Calculated properties

r²SCAN+U run on BaLa2NiO5 (P4/nmm) finished: volume = 15 Å3/atom
band alignment in G0W0 (on r²SCAN's bands) run on RuSi2 (110) (Cmce) finished: G0W0 ionization potential = 5.15 eV
r²SCAN run on TiPt2Cd (I4/mmm) finished: magnetization M = 0.0 Bohr magnetons per atom
HSE06 run on anti-Ruddlesden–Popper Ca4As2O (I4/mmm) finished: computed lowest direct bandgap = 2.20 eV, computed band gap including spin-orbit coupling = 1.86 eV
r²SCAN run on Li3InN2 (Ia-3) finished: modulus of elasticity in shear = 64 GPa, E = 156 GPa
r²SCAN run on CoNi3Pt2 (P2/c) finished: formation enthalpy = -0.1 eV/atom
r²SCAN run on A15 V3Pt (Pm-3n) finished: formation enthalpy = -0.5 eV/atom
r²SCAN+U run on Cu3Nb7O19 (P21) finished: modulus of elasticity in shear = 49 GPa, E = 134 GPa
r²SCAN+rVV10 run on Ca7YCu6O12Cl4 (Amm2) finished: average surface energy γ_avg of the Wulff particle = 0.57 J m-2, largest {hkl} Wulff area fraction = 68 %, equilibrium morphology flatness = 4.26, elongation of the Wulff polyhedron = 1.01, equilibrium morphology sphericity = 0.66, 5 nm particle formation energy = -2.200 eV/atom
r²SCAN+rVV10 run on As9S7 (P1), neutral As vacancy (VAs) finished: vacancy-induced change in total magnetic moment = 1 Bohr magnetons
r²SCAN+U run on Mo5O12 (Ia-3d) finished: volume = 17 Å3/atom
r²SCAN run on Ba4Zr3TeO12 (Im-3m) finished: magnetization M = 0.0 Bohr magnetons per atom
r²SCAN run on Y8Al3AsO19 (P21) finished: computed lowest direct bandgap = 4.60 eV
HSE06 run on AlGeP (P3m1) finished: computed band gap E_g = 1.3 eV
r²SCAN run on TbZr2Te4 (C2/m) (remark: 4f levels left out) finished: computed band gap E_g = 0.0 eV
r²SCAN+rVV10 run on RbYGeO4 (010) (Pnma) finished: γ_surf = 0.6 J m-2
r²SCAN run on La3BeCN2 (P4/mmm) finished: formation enthalpy = -0.9 eV/atom
r²SCAN run on Rh5Cu3Be8 (Pm-3m) finished: volume = 10 Å3/atom
r²SCAN run on Ba2SbN3 (Cmc21) finished: magnetization M = 0.0 Bohr magnetons per atom
r²SCAN+rVV10 run on Sr3As8Te3 (P21/m) finished: modulus of elasticity in shear = 13 GPa, E = 35 GPa
r²SCAN+rVV10 run on HgAu7TcSb7F48 (P-1) finished: mass density = 6.03 g/cm^3, energy relative to competing phases = 71 meV per atom, cohesive energy of the solid = 3.49 eV/atom
r²SCAN+U run on Rh2Mo3O12 (Cmmm) finished: volume = 11 Å3/atom
SCAN run on Hg2Pt2O7 (Fd-3m) finished: formation enthalpy = -0.6 eV/atom
r²SCAN run on AlB2-type TiB2 finished: mass density = 4.52 g/cm^3, cohesive energy of the solid = 6.80 eV/atom, D(E_F) = 0.124 per eV per atom [observed: density 4.5 g/cm³ (hexagonal, hP3), cohesive energy 1860 kJ/mol]
r²SCAN run on FePd3 (P4/mmm) finished: modulus of elasticity in shear = 63 GPa, E = 168 GPa
r²SCAN run on YOsIr (211) (Imma) finished: γ_surf = 2.2 J m-2
r²SCAN run on FeRhSn (F-43m) finished: volume = 18 Å3/atom
r²SCAN run on Li2Sm2Ge3 (Cmcm) finished: mass density = 6.35 g/cm^3, energy relative to competing phases = -6 meV per atom, D(E_F) = 0.18 per eV per atom
DD-r²SCANH with spin-orbit coupling run on HfSnO4 (Pmmm) finished: energy by which the lowest direct gap exceeds the band gap with the DD-r2SCANH functional = 0.00 eV
r²SCAN run on half-Heusler MgPtSb (F-43m) finished: mass density = 9.09 g/cm^3, energy relative to competing phases = -101 meV per atom, cohesive energy of the solid = 4.10 eV/atom, D(E_F) = 0.40 per eV per atom
r²SCAN+rVV10 run on CdP6ON10 (C2/m) finished: formation enthalpy = -0.7 eV/atom
r²SCAN run on AgAuAl2O4 (P2/m), (11-1) surface finished: γ_surf = 1.0 J m-2